Simulation summary

monoclinic RhAsP(001) slab [#4], 13.7 Å slab; HSE12 (remark: doubtful); E<sub>vac</sub> − E<sub>F</sub>: 5.1 eV
Pd2Ge [P31m], Ga substituting for Pd (11-fold site), 1 in 18; PET-OMAD-S (machine-learned potential); substitution energy: 0.5 eV
LiLa2FeO6 [R-3], P substituting for Li, 1 in 4; mBEEF (remark: not the ground state); net μ<sub>spin</sub> per cell: 14 μ_B; max. atomic spin moment m<sub>s</sub>: 3.244 μ_B
monoclinic AgCuIn<sub>2</sub>Se<sub>2</sub>Te<sub>2</sub> [#5]; r²SCAN; cell parameter a: 8.655 Å; lattice parameter b: 12.27 Å; cell length c: 6.156 Å